[r2SCAN] Mg3Rh3Si8 in F-43m: wavelength (dip in reflectance) = 520 nm, reflectance (dip in reflectance) = 42 %
[r2SCAN] YbCd3O4 in Cmmm: wavelength (dip in reflectance) = 720 nm, reflectance (dip in reflectance) = 4 %